* (101̄0) Hf₂TiCN₂ surface in P3̄m1, No. 164, 8.3 Å film: MS2 DOS within ~0.2 eV of E_F 0.420 states/eV per atom
* (001) MoCrSiGe surface in P2₁, No. 4, 14.5 Å film: PBE (remark: doubtful) DOS within ~0.2 eV of E_F 0.667 states/eV per atom
* LiLa4AuO8 in Cmmm, Sr substituting for La (site 2 of 2), 1 in 8: PBEsol (remark: doubtful: the moment doesn't fit the electron count, so bands are partly filled on this k-mesh) net spin magnetic moment per cell 0.814 μB, maximum local spin moment 0.052 μB
* Hf₃Zr₃Si₂O₁₆ in F222, No. 22: PBEsol electron band mass 1.98 mₑ